[r2SCAN meta-GGA] antimony(III,V) oxide in Cm, no spin: enthalpy of formation = -1.3 eV/atom; vs measured: SbO2 (phase not stated): formation enthalpy -1.539 eV/atom (298 K)
[r2SCAN meta-GGA] MoCu2O5 in C2/m: density = 4.72 g/cm^3, energy of cohesion = 4.85 eV/atom